{"compound": "CaTi2S5", "space_group": "C2, No. 5", "method": "DFT-r2SCAN", "remark": "doubtful: the gap is so narrow that the bands may be inverted", "m_e* [m₀]": 1.41}
{"compound": "CaPdZnGa", "space_group": "R3m, No. 160", "method": "PET-OMAD-S (machine-learned potential)", "remark": "without LO-TO splitting", "ω_max(Γ) [cm^-1]": 213}
{"compound": "Ga2Al2In3P7", "space_group": "Imm2, No. 44", "method": "DFT-PBEsol", "reciprocal of the direction-averaged inverse hole effective mass [m₀]": 0.222, "Hill shear modulus [GPa]": 40.63, "Young's modulus (Voigt–Reuss–Hill average) [GPa]": 103.6, "largest normal-mode wavenumber at the simulation cell's Brillouin-zone center [cm^-1]": 431.2, "mixing energy relative to Ga2Al5P7 and Ga2In5P7 in the Imm2 structure [meV per atom]": 0.815, "ν_VRH": 0.275}
{"compound": "Mg2Zn2SeTe3", "space_group": "Cm", "method": "DFT-PBEsol", "remark": "doubtful", "static ε_r": 9.7}
{"compound": "CdZn5S5Se", "space_group": "P3m1, No. 156", "method": "CAM-B3LYP", "computed band-gap energy [eV]": 5.12}
{"compound": "Ba2NiHg", "space_group": "R3m, No. 160", "method": "PET-OMat-S (machine-learned potential)", "formation enthalpy [eV per atom]": -0.18}
{"compound": "Cd4Co", "space_group": "I4/m, No. 87", "method": "DFT-r2SCAN", "V/N [A^3/atom]": 18.7}
{"compound": "CsLiHgF6", "space_group": "P312, No. 149", "method": "DFT-PBEsol", "V/N [A^3/atom]": 18.6}